First-principles data

ScAl2Si in I-4m2, neutral missing Al atom (v_Al) (site 2 of 2), 36-atom supercell, referenced to the pure elements
functional: DFT-PBEsol
remark: doubtful
energy of formation: 2.08 eV